Calculated properties

MgZnTe2 (space group P-4m2) | G0W0 from r²SCAN | bandgap calculated with G0W0: 3.10 eV
BeCs$_2$F$_4$ (space group Pnma, no. 62) | G0W0 from r²SCAN | bandgap calculated with G0W0: 11.56 eV
Bi3SiS6 (space group P-1) | G0W0 from r²SCAN | bandgap calculated with G0W0: 1.63 eV
InAsTe$_3$ (space group Cmc2$_1$, no. 36) | G0W0 from r²SCAN | bandgap calculated with G0W0: 0.54 eV
Sr$_4$TmO$_{10}$B$_3$ (space group Cm, no. 8) | G0W0 from r²SCAN (remark: 4f levels left out) | bandgap calculated with G0W0: 6.97 eV
BaC$_2$O$_2$N$_4$·3H$_2$O (space group P2$_1$/c, no. 14) | G0W0 from r²SCAN | bandgap calculated with G0W0: 7.78 eV
ordered Mg$_{0.75}$Zn$_{0.25}$Te (space group P$\bar{4}$3m, no. 215), atoms: as cut | G0W0 from r²SCAN | bandgap calculated with G0W0: 3.49 eV
ZrBiO$_4$ (space group P$\bar{1}$, no. 2) | G0W0 from r²SCAN | bandgap calculated with G0W0: 2.35 eV